We ran r²SCAN on rhombohedral holmium oxyfluoride (calculated at 300 K) and found that its a-axis lattice thermal conductivity of a single 100 nm grain is 5.3 W/(m·K), its intragrain lattice thermal conductivity along b for a grain size of 100 nm is 5.3 W/(m·K) and its single-grain lattice thermal conductivity κl (c axis, 100 nm grain) is 3.5 W/(m·K).
When antifluorite Li6CoO4 (calculated at 300 K) is calculated with r2SCAN+U, the a-axis lattice thermal conductivity of a single 100 nm grain is 4.3 W/(m·K), the intragrain lattice thermal conductivity along b for a grain size of 100 nm is 4.3 W/(m·K) and the single-grain lattice thermal conductivity κl (c axis, 100 nm grain) is 4.8 W/(m·K).
When Ga2Al2GeO8 (space group C2/m, #12) (calculated at 300 K) is calculated with r²SCAN, the a-axis lattice thermal conductivity of a single 100 nm grain is 4.7 W/(m·K), the intragrain lattice thermal conductivity along b for a grain size of 100 nm is 16 W/(m·K) and the single-grain lattice thermal conductivity κl (c axis, 100 nm grain) is 6.6 W/(m·K).
When δ-yttrium sesquisulfide (calculated at 300 K) is calculated with r²SCAN, the a-axis lattice thermal conductivity of a single 100 nm grain is 1.7 W/(m·K), the intragrain lattice thermal conductivity along b for a grain size of 100 nm is 3.0 W/(m·K) and the single-grain lattice thermal conductivity κl (c axis, 100 nm grain) is 1.4 W/(m·K).
When Sr3InRhO6 (space group R-3c, #167) (calculated at 300 K) is calculated with r²SCAN, the a-axis lattice thermal conductivity of a single 100 nm grain is 3.1 W/(m·K), the intragrain lattice thermal conductivity along b for a grain size of 100 nm is 3.1 W/(m·K) and the single-grain lattice thermal conductivity κl (c axis, 100 nm grain) is 5.8 W/(m·K).
We ran r²SCAN on copper germanate (space group P21/c, #14) (calculated at 300 K) and found that its a-axis lattice thermal conductivity of a single 100 nm grain is 6.7 W/(m·K), its intragrain lattice thermal conductivity along b for a grain size of 100 nm is 7.3 W/(m·K) and its single-grain lattice thermal conductivity κl (c axis, 100 nm grain) is 8.7 W/(m·K).
When BaLu2O4 (space group Cmcm, #63) (calculated at 300 K) is calculated with r²SCAN, the a-axis lattice thermal conductivity of a single 100 nm grain is 7.9 W/(m·K), the intragrain lattice thermal conductivity along b for a grain size of 100 nm is 4.1 W/(m·K) and the single-grain lattice thermal conductivity κl (c axis, 100 nm grain) is 3.7 W/(m·K).
We ran r2SCAN+U on orthoferrite SmFeO3 (space group Pnma, #62) (calculated at 300 K) and found that its a-axis lattice thermal conductivity of a single 100 nm grain is 3.7 W/(m·K), its intragrain lattice thermal conductivity along b for a grain size of 100 nm is 4.2 W/(m·K) and its single-grain lattice thermal conductivity κl (c axis, 100 nm grain) is 3.9 W/(m·K).